Calculations on the step in which adsorbed CH₃CH₂OH and adsorbed F react to give adsorbed CH₃CH₂O and adsorbed HF on Ru(0001) with harmonic transition-state theory on RPBE//rev-vdW-DF2 (remark: a lower minimum lies just before the saddle) yield a log10 of the forward reaction rate per site in s⁻¹ at unit coverages and 200 °C of 11.6, a log10 of the forward reaction rate per site in s⁻¹ at unit coverages and 300 °C of 11.9 and a log10 of the forward reaction rate per site in s⁻¹ at unit coverages and 400 °C of 12.0.